Computed values

With r²SCAN with semicore states, we obtain for a Zn atom (bonded to 4 O at 1.92 to 2.04 Å) in amorphous indium-zinc oxide (1:5 In:Zn) (defect-free, melt-quenched sample 4) (remark: such values missed their lab check; a learned potential made the glass) a quadrupole coupling C_Q of ⁶⁷Zn of 23.1 MHz.
Calculations on a Zn atom (bonded to 3 O; to 4 O without the defect; 2.48 Å from the defect) at an O vacancy (charge 0; the missing O was bonded to 2 Ga and 1 Zn; nearest metals Ga at 1.6 Å, Ga at 1.8 Å, Zn at 2.5 Å, Zn at 3.0 Å and Zn at 3.4 Å) in amorphous Ga-Zn oxide (Ga:Zn = 1:5) with LAK on r²SCAN geometries (remark: such values missed their lab check; a learned potential made the glass) yield a quadrupole coupling C_Q of ⁶⁷Zn of 44.9 MHz.
With r²SCAN with semicore states, we obtain for a Zn atom (bonded to 5 O at 1.98 to 2.29 Å) in a-InGaZnO (In:Ga:Zn = 3:2:1) (defect-free, melt-quenched sample 5) (remark: such values missed their lab check; a learned potential made the glass) a quadrupole coupling C_Q of ⁶⁷Zn of -12.5 MHz.
With HSE06 on r²SCAN geometries, we obtain for a Zn atom (bonded to 4 O; 2.27 Å from the defect) at interstitial H (charge -1; as a hydroxyl; nearest metals Zn at 2.3 Å, Zn at 2.4 Å, Ga at 2.6 Å, Zn at 2.6 Å and In at 3.0 Å) in a-InGaZnO (In:Ga:Zn = 1:3:6) (remark: such values missed their lab check; a learned potential made the glass; metals trap two of the electrons, and in HSE06 such forms are almost never as stable as charge +1; includes a lasting rearrangement of the glass) a quadrupole coupling C_Q of ⁶⁷Zn of -28.3 MHz.